Simulation summary

FePtPdNi in R3m, (11-20) surface, 4.0 Å film; GGA-PBEsol; calculated band gap 0.00 eV
tetragonal HfO2 in P42/nmc, No. 137, (100)-oriented surface, 7.1 Å film; PBE0@PBE (remark: doubtful: the cells may differ in a second way, such as a distortion that only some of them made, so their differences needn't come from the stated change); calculated band gap 6.20 eV; vs experimental value: bulk HfO2 (phase not stated): band gap = 5.68 eV
Mg3Y3Zn2Al in P-62m, (10-10) surface, 6.6 Å film; r²SCAN; calculated band gap 0.00 eV
hexagonal Hf2Zr7 in P-62m, No. 189; HSE12s; calculated band gap 0.00 eV
BaSrAu4 in P6/mmm, (11-20) surface, 9.5 Å film; r²SCAN; calculated band gap 0.00 eV
Pd4AgSn in C2/m; HSE; calculated band gap 0.00 eV
Ba2Mn2As2N in C2/m; GGA-PBEsol; calculated band gap 0.00 eV
monoclinic PtPd2Ag6 in C2/m, No. 12, (100)-oriented surface, 16.9 Å film; HSE; calculated band gap 0.00 eV
tetragonal MgNiN in P4/mmm, No. 123, (110)-oriented surface, 8.8 Å film; HSE; calculated band gap 0.00 eV
BaIrGe in P4/nmm, (100) surface, 6.3 Å film; r2SCAN+SOC; calculated band gap 0.00 eV
tetragonal AgCu4 in P4/mmm, No. 123; r2SCAN+SOC; calculated band gap 0.00 eV
plumboselite (Pb3SeO5) in Cmc21, No. 36, 2D slab, 2 layers; HISS; calculated band gap 4.23 eV